(1 2 1) Ir3Zr2Si5 surface in Ibam; r2SCAN; surface energy per unit area: 1.86 J m⁻²
Pt7Na16GeH16F64 in C2/m; r2SCAN; atomic volume: 11.3 Å³ per atom
antiperovskite AlLa3N; r2SCAN+rVV10; crystallographic density Dx: 5.79 g/cc; E_hull (compound itself excluded from the hull): -62 meV/atom; crystal binding energy relative to isolated atoms: 5.15 eV/atom; density of states at the Fermi level: 0.46 per eV per atom
O1-NiO2, Fe substitutional on Ni; r2SCAN+rVV10, against HSE06's band edges; EC − ED: 1.18 eV; acceptor ionisation energy (EA − EV): 2.15 eV; deepest defect transition level, from the nearer of the VBM and CBM: 1.18 eV; defect luminescence band maximum: 1.23 eV; classical carrier capture barrier ΔEb: 5.16 eV